DFT results

Task: estimate the r2SCAN+rVV10 result for the 121Sb Mössbauer spectrum of tetragonal YScSb (yttrium scandium antimonide) [I4/mmm, no. 139].
Answer: Sb Mössbauer shift δ (w.r.t. InSb) 2.05 mm/s, e²qQ for Sb -0.76 mm/s, Vzz(Sb) 1.73 ×10²¹ V/m² and (Vxx − Vyy)/Vzz at the Sb site 0.00

Q: What does r2SCAN+rVV10 give for the 121Sb Mössbauer spectrum of monoclinic Ba5Sb2P [C2/c, no. 15]?
A: The Sb Mössbauer shift δ (w.r.t. InSb) is 1.06 mm/s, the e²qQ for Sb is -1.30 mm/s, the Vzz(Sb) is 2.96 ×10²¹ V/m² and the (Vxx − Vyy)/Vzz at the Sb site is 0.93.

Task: estimate the r2SCAN+rVV10 result for the 121Sb Mössbauer spectrum of Y6IrSb2 [P-62m].
Answer: Sb Mössbauer shift δ (w.r.t. InSb) 1.76 mm/s, e²qQ for Sb 1.00 mm/s, Vzz(Sb) -2.28 ×10²¹ V/m² and (Vxx − Vyy)/Vzz at the Sb site 0.00

Q: What does r2SCAN+rVV10 give for the 121Sb Mössbauer spectrum of monoclinic Cs2RbSbBr6 [P2_1/c, no. 14]?
A: The Sb Mössbauer shift δ (w.r.t. InSb) is -9.88 mm/s, the e²qQ for Sb is 0.49 mm/s, the Vzz(Sb) is -1.12 ×10²¹ V/m² and the (Vxx − Vyy)/Vzz at the Sb site is 0.82.

Q: What does r²SCAN give for the 121Sb Mössbauer spectrum of trigonal YbTiSbO6 [P312, no. 149]?
A: The Sb Mössbauer shift δ (w.r.t. InSb) is 8.26 mm/s, the e²qQ for Sb is -1.26 mm/s, the Vzz(Sb) is 2.87 ×10²¹ V/m² and the (Vxx − Vyy)/Vzz at the Sb site is 0.00.

Q: What does r2SCAN+rVV10 give for the 121Sb Mössbauer spectrum of tetragonal La2MgCoSb (lanthanum magnesium cobalt antimonide) [P4/mmm, no. 123]?
A: The Sb Mössbauer shift δ (w.r.t. InSb) is 0.94 mm/s, the e²qQ for Sb is -0.39 mm/s, the Vzz(Sb) is 0.88 ×10²¹ V/m² and the (Vxx − Vyy)/Vzz at the Sb site is 0.00.

Q: What does r2SCAN+rVV10 give for the 121Sb Mössbauer spectrum of monoclinic Hf2SbTe2 [P2_1/m, no. 11]?
A: The Sb Mössbauer shift δ (w.r.t. InSb) is 1.10 mm/s, the e²qQ for Sb is 2.90 mm/s, the Vzz(Sb) is -6.61 ×10²¹ V/m² and the (Vxx − Vyy)/Vzz at the Sb site is 0.19.

Task: estimate the r2SCAN+rVV10 result for the 121Sb Mössbauer spectrum of monoclinic Cd2SbP2I [C2/c, no. 15].
Answer: Sb Mössbauer shift δ (w.r.t. InSb) -0.30 mm/s, e²qQ for Sb 13.90 mm/s, Vzz(Sb) -31.7 ×10²¹ V/m² and (Vxx − Vyy)/Vzz at the Sb site 0.67